Computed values

According to AM05, CoGe<sub>2</sub> (space group Cmce) (-0.5% biaxial strain parallel to (001)) has a computed band-gap energy of 0.00 eV. As measured, unstrained CoGe2 (phase not stated) has a band gap of 0 eV (metallic, no gap).
According to r2SCAN meta-GGA, AlIn<sub>3</sub>O<sub>6</sub> (space group R3) (+1.6% biaxial strain parallel to (0001)) has a computed band-gap energy of 1.97 eV.